First-principles data

r²SCAN gives Ga on In's site next to Ti on In's site in bixbyite In2O3 [Ia-3] (charge +1, on the In site with 6 O at 2.13 to 2.23 Å) (remark: such values missed their lab check, which had only other elements) an initial-state In 3d binding-energy shift from the perfect crystal (mean over 2 atoms 3.2 Å from the defect's centre) of 0.40 eV, an initial-state In 3d binding-energy shift from the perfect crystal (one atom 3.8 Å from the defect's centre) of 0.34 eV, an initial-state In 3d binding-energy shift from the perfect crystal (one atom 4.6 Å from the defect's centre) of 0.34 eV and an initial-state In 3d binding-energy shift from the perfect crystal (one atom 4.8 Å from the defect's centre) of 0.33 eV.